1. low-density amorphous InGaZnO4 (5.53 g/cm³), In atom (bonded to 5 O at 2.09 to 2.43 Å), defect-free, quenched sample 1: r²SCAN with semicore states (remark: such values missed their lab check, which had only other elements; a learned potential made the glass) quadrupole coupling C_Q of ¹¹⁵In -199 MHz